Within rVV10, monoclinic WSnS₂Se₂ [Cm, No. 8] (remark: without LO-TO splitting) is found to have a top optical phonon of 338 cm-1.

PdNiGe [P-62m] was studied in MACE-MPA-0 (machine-learned potential) (remark: without LO-TO splitting), where its top optical phonon equals 261 cm-1.

Within r2SCAN, rhombohedral FeCo₂Ni₂ [R3̄m, No. 166] (remark: without LO-TO splitting) is found to have a top optical phonon of 292 cm-1.

Within PBEsol, InGaAlP3 [Cc] (remark: without LO-TO splitting) is found to have a top optical phonon of 433 cm-1.

VMoAs4 [Cm] was studied in PBEsol (remark: without LO-TO splitting), where its top optical phonon equals 331 cm-1.

Y2ZnIn [P4/mmm] was studied in PET-MAD-S 1.6 (machine-learned potential) (remark: without LO-TO splitting), where its top optical phonon equals 152 cm-1.

Within PBEsol, cubic Mn₂CoZn [F4̄3m, No. 216] (remark: doubtful; without LO-TO splitting) is found to have a top optical phonon of 277 cm-1.

hexagonal Ti₅Ta [P6̄2m, No. 189] was studied in PBEsol (remark: without LO-TO splitting), where its top optical phonon equals 274 cm-1.

Within PBEsol, trigonal RbHgTlCl₆ [P312, No. 149] (remark: without LO-TO splitting) is found to have a top optical phonon of 241 cm-1.

Within PBEsol, rhombohedral Sn₂Ge₃Se₂Te₃ [R3m, No. 160] (remark: without LO-TO splitting) is found to have a top optical phonon of 171 cm-1.

Within PBEsol, tetragonal LaNbMnGe₂ [I4̄m2, No. 119] (remark: without LO-TO splitting) is found to have a top optical phonon of 258 cm-1.

monoclinic TiTa₂Se₄ [C2/m, No. 12] was studied in PBEsol (remark: without LO-TO splitting), where its top optical phonon equals 275 cm-1.

Within PBEsol, orthorhombic Mn₅Co [Cmmm, No. 65] (remark: doubtful; without LO-TO splitting) is found to have a top optical phonon of 292 cm-1.

Within rVV10, monoclinic W₃MoS₄Te₄ [Cm, No. 8] (remark: without LO-TO splitting) is found to have a top optical phonon of 384 cm-1.

Mn4GaAl5 [C2/m] was studied in MACE-MPA-0 (machine-learned potential) (remark: without LO-TO splitting), where its top optical phonon equals 305 cm-1.

Within PET-OMAD-S (machine-learned potential), ZnHfN2 [R-3m] (remark: without LO-TO splitting) is found to have a top optical phonon of 817 cm-1.

Within PBEsol, tetragonal ordered Sn₀.₈Ge₀.₂Se [I4, No. 79] (remark: without LO-TO splitting) is found to have a top optical phonon of 137 cm-1.

Within SevenNet-0 (machine-learned potential), monoclinic YAgS₂ [P2/m, No. 10] (remark: without LO-TO splitting) is found to have a top optical phonon of 296 cm-1.

Within PBEsol, tetragonal CoPtNi₂ [I4/mmm, No. 139] (remark: without LO-TO splitting) is found to have a top optical phonon of 253 cm-1.

Within PBEsol, orthorhombic LaAu₃Al₃ [Pmmn, No. 59] (remark: without LO-TO splitting) is found to have a top optical phonon of 348 cm-1.

Within PBEsol, trigonal Zr₂CuZn₆ [P3̄m1, No. 164] (remark: without LO-TO splitting) is found to have a top optical phonon of 272 cm-1.

Within PBEsol, trigonal InSnSb [P3m1, No. 156] (remark: without LO-TO splitting) is found to have a top optical phonon of 122 cm-1.

Within MACE-MPA-0 (machine-learned potential), monoclinic strontium pyrotantalate [C2/m, No. 12] (remark: without LO-TO splitting) is found to have a top optical phonon of 805 cm-1.

Within PBEsol, orthorhombic K₅H₄F [Immm, No. 71] (remark: without LO-TO splitting) is found to have a top optical phonon of 763 cm-1.

tetragonal Ti₅AlSb₂ [I4/mcm, No. 140] was studied in PET-OMAD-S (machine-learned potential) (remark: without LO-TO splitting), where its top optical phonon equals 446 cm-1.

cubic MnFeAs [F4̄3m, No. 216] was studied in PBEsol (remark: without LO-TO splitting), where its top optical phonon equals 275 cm-1.

Within SevenNet-l3i5+D3(BJ) (machine-learned potential), Ca4ZnO5 [I4] (remark: without LO-TO splitting) is found to have a top optical phonon of 439 cm-1.

Zr5Ru [P4/mmm] was studied in PET-OMAD-S (machine-learned potential) (remark: without LO-TO splitting), where its top optical phonon equals 209 cm-1.

Within PBEsol, tetragonal FeNiCu₂ [P4mm, No. 99] (remark: without LO-TO splitting) is found to have a top optical phonon of 290 cm-1.

CsAcS2 [R3m] was studied in PET-MAD-S 1.6 (machine-learned potential) (remark: without LO-TO splitting), where its top optical phonon equals 248 cm-1.

tetragonal LaRhGa₃ [I4mm, No. 107] was studied in PBEsol (remark: without LO-TO splitting), where its top optical phonon equals 241 cm-1.

Within PET-MAD-S 1.6 (machine-learned potential), TiTaSb [I4/mmm] (remark: without LO-TO splitting) is found to have a top optical phonon of 238 cm-1.